Calculated properties

CCSD(T)//ωB97X-D3(BJ) run on gas-phase DEA channel Si(CF₃)Cl₂ + e⁻ → SiCl₂⁻ + CF₃ (remark: not checked against measurements) finished: E_th (thermochemical, 0 K) = 0.53 eV
ωB97M-V//ωB97X-D3(BJ) run on gas-phase dissociative electron attachment e⁻ + Zr(NEt2) → Zr + NEt2⁻ (remark: not checked against measurements; a ground state's spin is unsure; an atom's spin-orbit lowering may be too small) finished: E_th (thermochemical, 0 K) = 2.71 eV
ωB97M-V//ωB97X-D3(BJ) run on gas-phase ion-pair formation e⁻ + SnCl3(dmae) → SnCl2(dmae)⁺ + Cl⁻ + e⁻, dmae: 2-dimethylaminoethoxo (remark: not checked against measurements) finished: E_th (thermochemical, 0 K) = 6.52 eV
PBE0-D3(BJ)//ωB97X-D3(BJ) run on gas-phase dissociative ionization e⁻ + Ru(allyl)Cl(CO)2 → Ru(allyl)(CO)2 + Cl⁺ + 2 e⁻ (remark: not checked against measurements) finished: E_th (thermochemical, 0 K) = 16.00 eV
r2SCAN-D4//ωB97X-D3(BJ) run on gas-phase dissociative ionization e⁻ + GeMe3(OAc) → GeMe2(OAc) + CH3⁺ + 2 e⁻ (remark: not checked against measurements) finished: E_th (thermochemical, 0 K) = 13.36 eV
ωB97M-V//ωB97X-D3(BJ) run on electron-induced dipolar dissociation of gaseous SiClI₂ into Cl⁻ and SiI₂⁺ (remark: not checked against measurements) finished: E_th (thermochemical, 0 K) = 8.04 eV
r2SCAN-D4//ωB97X-D3(BJ) run on gas-phase electron-impact dissociative ionization SnH(OH)₂ + e⁻ → OH⁺ + SnH(OH) + 2e⁻ (remark: not checked against measurements) finished: E_th (thermochemical, 0 K) = 15.48 eV
r2SCAN-D4//ωB97X-D3(BJ) run on gas-phase reaction e + CFBr → CF + Br⁺ + 2e finished: E_th (thermochemical, 0 K) = 14.66 eV
ωB97M-V//ωB97X-D3(BJ) run on gas-phase dissociative electron attachment e⁻ + GaF3(PMe3) → GaF2(PMe3) + F⁻ (remark: not checked against measurements) finished: E_th (thermochemical, 0 K) = 2.27 eV
B2GP-PLYP-D3(BJ)//ωB97X-D3(BJ) run on dissociative ionization of gas-phase AlHCl by electron impact to give AlH⁺ + Cl + 2e⁻ (remark: not checked against measurements) finished: E_th (thermochemical, 0 K) = 11.76 eV
B2GP-PLYP-D3(BJ)//ωB97X-D3(BJ) run on gas-phase negative ion formation via e⁻ + AlHCl₂ → AlCl₂⁻ + H (remark: not checked against measurements) finished: E_th (thermochemical, 0 K) = 1.23 eV
B2GP-PLYP-D3(BJ)//ωB97X-D3(BJ) run on reaction CH₂NH₂(g) + e⁻ → NH₂⁺(g) + CH₂(g) + 2e⁻, parent molecule: aminomethyl radical (remark: not checked against measurements) finished: E_th (thermochemical, 0 K) = 15.38 eV
ωB97M-V//ωB97X-D3(BJ) run on gas-phase ion-pair formation e⁻ + n-Si4H10 → SiH3SiH2SiH2⁺ + SiH3⁻ + e⁻, parent molecule: tetrasilane (remark: not checked against measurements) finished: E_th (thermochemical, 0 K) = 8.52 eV
B2GP-PLYP-D3(BJ)//ωB97X-D3(BJ) run on gas-phase ion-pair formation e⁻ + SiEtCl → SiEt⁺ + Cl⁻ + e⁻ (remark: not checked against measurements) finished: E_th (thermochemical, 0 K) = 7.75 eV
PBE0-D3(BJ)//ωB97X-D3(BJ) run on gas-phase dissociative ionization e⁻ + VO(OMe) → VO + OCH3⁺ (rearranged) + 2 e⁻ (remark: not checked against measurements) finished: E_th (thermochemical, 0 K) = 11.08 eV
PBE0-D3(BJ)//ωB97X-D3(BJ) run on gas-phase dissociative ionization e⁻ + Sn(iPr)(NMe2)3 → Sn(NMe2)3 + iPr⁺ + 2 e⁻ (remark: not checked against measurements) finished: E_th (thermochemical, 0 K) = 9.53 eV
CCSD(T)//ωB97X-D3(BJ) run on gas-phase electron-impact dissociative ionization SiH₃(NH₂) + e⁻ → NH₂⁺ + SiH₃ + 2e⁻ (remark: not checked against measurements) finished: E_th (thermochemical, 0 K) = 15.46 eV
ωB97M-V//ωB97X-D3(BJ) run on gas-phase dissociative ionization e⁻ + AlH3(NCMe) → AlH3 + MeCN⁺ + 2 e⁻, NCMe: acetonitrile (remark: not checked against measurements) finished: E_th (thermochemical, 0 K) = 12.72 eV
CCSD(T)//ωB97X-D3(BJ) run on gas-phase ion-pair formation e⁻ + SiMe3Cl → SiMe3⁺ + Cl⁻ + e⁻ (remark: not checked against measurements) finished: E_th (thermochemical, 0 K) = 7.77 eV
ωB97M-V//ωB97X-D3(BJ) run on gas-phase dissociative ionization e⁻ + BH2(iPr) → BH2 + iPr⁺ + 2 e⁻ (remark: not checked against measurements) finished: E_th (thermochemical, 0 K) = 11.46 eV
ωB97M-V//ωB97X-D3(BJ) run on the gas-phase ion-pair formation e⁻ + SiClBrI → SiBrI⁺ + Cl⁻ + e⁻ (remark: not checked against measurements) finished: E_th (thermochemical, 0 K) = 8.23 eV
B2GP-PLYP-D3(BJ)//ωB97X-D3(BJ) run on the gas-phase dissociative electron attachment e⁻ + GaCl2(NMe3) → GaCl2⁻ + NMe3 (remark: not checked against measurements) finished: E_th (thermochemical, 0 K) = -1.74 eV
ωB97M-V//ωB97X-D3(BJ) run on gas-phase dissociative electron attachment e⁻ + Mg(NH2)(NEtMe) → Mg(NEtMe) + NH2⁻ (remark: not checked against measurements) finished: E_th (thermochemical, 0 K) = 3.03 eV
B2GP-PLYP-D3(BJ)//ωB97X-D3(BJ) run on reaction PO(OH)₂(g) + e⁻ → PO(OH)⁺(g) + OH(g) + 2e⁻ (remark: not checked against measurements) finished: E_th (thermochemical, 0 K) = 13.28 eV